Simulation summary

PBEsol on r2SCAN+rVV10 geometries run on a free-standing (-111) film of 6 cation layers cut from monoclinic (P21/c) ZrO2, with 2 H2O taken up on each face, doped with 2 Y for Zr and 1 O vacancy per 44 Å² cell, dopants in the middle layers (remark: not checked against measurements; sensitive to the arrangement of H) finished: magnitude of the dopant-induced change in the vacuum potential step across the slab = 0.39 eV
r2SCAN on r2SCAN+rVV10 geometries run on t-ZrO2 (101) slab in vacuum (P42/nmc, 6 cation layers), indexed on a 3.6 × 3.6 × 5.2 Å cell, with 2 H2O taken up on each face, doped with 2 La for Zr and 1 O vacancy per 45 Å² cell, dopants in the middle layers (remark: not checked against measurements; sensitive to the arrangement of H) finished: magnitude of the dopant-induced change in the vacuum potential step across the slab = 0.19 eV